{"compound": "Sc2MgZr", "space_group": "P4mm", "method": "r2SCAN", "mean net atomic charge of Sc from Bader analysis [e]": 0.58, "mean net atomic charge of Mg from Bader analysis [e]": 0.19, "mean net atomic charge of Zr from Bader analysis [e]": -1.35}
{"compound": "MgCoCl4", "space_group": "P2/m", "method": "r2SCAN+U+rVV10", "hull distance [meV atom⁻¹]": 3, "calculated density [g/cm^3]": 2.91}
{"compound": "CrPoBr", "space_group": "P3m1", "method": "HSE06", "calculated energy gap [eV]": 0.36}
{"compound": "Cu5Ba10O17", "space_group": "P-1", "method": "r2SCAN", "logarithmic volume derivative of the magnetic moment": -3.55, "bulk modulus [GPa]": 83.3}
{"compound": "RuCsBr6", "space_group": "F-43m", "method": "r2SCAN+rVV10", "hull distance [meV atom⁻¹]": 53, "E_coh per atom [eV per atom]": 2.78, "calculated density [g/cm^3]": 4.20}
{"compound": "InScBa2Se5", "space_group": "Cmc21", "method": "r2SCAN+rVV10", "stiffness coefficient c11 [GPa]": 89.2, "stiffness coefficient c12 [GPa]": 23.5, "stiffness coefficient c13 [GPa]": 32.4, "stiffness coefficient c22 [GPa]": 58.6, "stiffness coefficient c23 [GPa]": 29.2, "stiffness coefficient c33 [GPa]": 66.3}
{"compound": "AgCa2Ge", "space_group": "Fm-3m", "method": "r2SCAN", "mean net atomic charge of Ca from Bader analysis [e]": 1.35, "mean net atomic charge of Ag from Bader analysis [e]": -0.96, "mean net atomic charge of Ge from Bader analysis [e]": -1.74}
{"compound": "AgMn2InS4", "space_group": "I-42m", "method": "r2SCAN", "conduction-band effective mass [mₑ]": 0.35}